orthorhombic MgO4ScY (space group Aem2, #39), under 12 GPa | DFT-PBE | calculated VBM–CBM gap 3.63 eV
orthorhombic HfO8Si2Zr (space group Amm2, #38), under 3 GPa | PBE+D3(BJ) | lattice parameter along the a axis 3.596 Å | lattice parameter b 6.053 Å | c-axis lattice parameter 11.59 Å | D_calc 5.978 g/cc | ⟨dNN⟩ 1.861 Å | d_min(O–first shell) 1.720 Å
monoclinic BiNi3Sn3 (space group Cm, #8) | SevenNet-0 (machine-learned potential) | volume per atom 19.0 A^3/atom
W2MoN3 (space group P-6m2) | DFT (LDA) | formation enthalpy -0.60 eV atom⁻¹